We ran DFT-r2SCAN on Pt4 Si1 (P4/nmm) and found that its E_f is -0.48 eV per atom. We ran DFT-r2SCAN on Ba4PbF10 (I4/mmm) and found that its E_f is -3.85 eV per atom. When AgMg4(AsO4)3 (I-42d) is calculated with DFT-r2SCAN, the E_f is -2.05 eV per atom. We ran DFT-r2SCAN on Pt9Si2Sb (P4/mmm) and found that its E_f is -0.23 eV per atom. We ran DFT-r2SCAN on C1 Co2 Ge1 Np1 (Cmcm) and found that its E_f is -0.31 eV per atom. When Al4 Ga3 Zn2 (C2/m) is calculated with DFT-r2SCAN, the E_f is 0.08 eV per atom. When Mn3Ti3Te2O16 (Cm) is calculated with r²SCAN+U, the E_f is -2.14 eV per atom. We ran DFT-r2SCAN on Cr1 Mn4 Se8 (R-3m) and found that its E_f is -0.74 eV per atom.